DFT results

Crystal; System; Theory; Average outward movement of the atoms coordinating the defect site [Å]; Maximum host-atom displacement [Å]
C15b LaMgNi4; V(La) (q = 0) center, 24-atom cell; DFT (r2SCAN); -0.186; 0.825